Task: estimate the r²SCAN+rVV10 result for amorphous 80SiO₂·14.3La₂O₃·5.7ZrO₂ (remark: a learned potential made the glass).
Answer: Cahill minimum lattice thermal conductivity at 300 K 0.89 W/m-K, glass-limit thermal conductivity from Cahill's formula for T ≫ ΘD 0.99 W/m-K, vL 4.95 km/s and shear-wave velocity VS 2.74 km/s

Task: estimate the r²SCAN+rVV10 result for amorphous (In₂O₃)₀.₃₃₁(SnO₂)₀.₆₂₁(Ga₂O₃)₀.₀₄₈ (remark: a learned potential made the glass).
Answer: Cahill minimum lattice thermal conductivity at 300 K 0.92 W/m-K, glass-limit thermal conductivity from Cahill's formula for T ≫ ΘD 1.0 W/m-K, vL 5.04 km/s and shear-wave velocity VS 2.59 km/s

Task: estimate the r²SCAN+rVV10 result for amorphous Ge₉Sb₁₇Se₇₄ (remark: a learned potential made the glass; its conductivities tend to be high).
Answer: Cahill minimum lattice thermal conductivity at 300 K 0.25 W/m-K, glass-limit thermal conductivity from Cahill's formula for T ≫ ΘD 0.25 W/m-K, vL 2.10 km/s and shear-wave velocity VS 1.14 km/s

Q: What does r²SCAN+rVV10 give for amorphous Ge₃₄As₃₀Te₂₂Se₁₄ (remark: a learned potential made the glass; its conductivities tend to be high)?
A: The Cahill minimum lattice thermal conductivity at 300 K is 0.34 W/m-K, the glass-limit thermal conductivity from Cahill's formula for T ≫ ΘD is 0.35 W/m-K, the vL is 2.74 km/s and the shear-wave velocity VS is 1.54 km/s.

Task: estimate the r²SCAN+rVV10 result for amorphous Hf57Si24Mg19 oxide (remark: a learned potential made the glass).
Answer: Cahill minimum lattice thermal conductivity at 300 K 0.95 W/m-K, glass-limit thermal conductivity from Cahill's formula for T ≫ ΘD 1.1 W/m-K, vL 4.98 km/s and shear-wave velocity VS 2.57 km/s

Q: What does r²SCAN+rVV10 give for amorphous Ge₃₃As₉Te₅₈ (remark: a learned potential made the glass; its conductivities tend to be high)?
A: The Cahill minimum lattice thermal conductivity at 300 K is 0.28 W/m-K, the glass-limit thermal conductivity from Cahill's formula for T ≫ ΘD is 0.28 W/m-K, the vL is 2.46 km/s and the shear-wave velocity VS is 1.35 km/s.

Task: estimate the r²SCAN+rVV10 result for amorphous Si₀.₅₈Y₀.₃₇Al₀.₀₅O₀.₈₂₂N₀.₆₄₆ (remark: a learned potential made the glass).
Answer: Cahill minimum lattice thermal conductivity at 300 K 1.2 W/m-K, glass-limit thermal conductivity from Cahill's formula for T ≫ ΘD 1.4 W/m-K, vL 6.62 km/s and shear-wave velocity VS 3.62 km/s

Task: estimate the r²SCAN+rVV10 result for amorphous Ge₃₅Sb₂₁Te₁₃S₃₁ (remark: a learned potential made the glass; its conductivities tend to be high).
Answer: Cahill minimum lattice thermal conductivity at 300 K 0.37 W/m-K, glass-limit thermal conductivity from Cahill's formula for T ≫ ΘD 0.38 W/m-K, vL 2.90 km/s and shear-wave velocity VS 1.64 km/s